r²SCAN+rVV10 gives C16H12O2S9 (P-1) a mean Bader basin volume (C) of 9.7 Å³, a mean Bader basin volume (H) of 6.2 Å³, a mean Bader basin volume (O) of 16.4 Å³ and a mean Bader basin volume (S) of 24.4 Å³.

DFT (r2SCAN) gives GaTi5S8 (C2/m) a mean Bader basin volume (Ga) of 24.2 Å³, a mean Bader basin volume (Ti) of 9.2 Å³ and a mean Bader basin volume (S) of 23.7 Å³.

DFT (r2SCAN) gives NdAl3(BO3)4 (C2/c) a mean Bader basin volume (Nd) of 15.7 Å³, a mean Bader basin volume (Al) of 3.2 Å³, a mean Bader basin volume (B) of 1.4 Å³ and a mean Bader basin volume (O) of 12.8 Å³.

DFT (r2SCAN) predicts that EuCu5 (P6/mmm) has a mean Bader basin volume (Eu) of 18.6 Å³ and a mean Bader basin volume (Cu) of 14.5 Å³.